Computed values

We ran DFT-r2SCAN on Gd3Ni6Al2 in Im-3m and found that its volumetric mass density is 8.23 g/cm3, its signed distance to the hull of all other phases (positive above) is -16 meV atom⁻¹, its cohesive energy per atom is 4.77 eV atom⁻¹ and its total density of states (TDOS) at EF is 0.38 per eV per atom.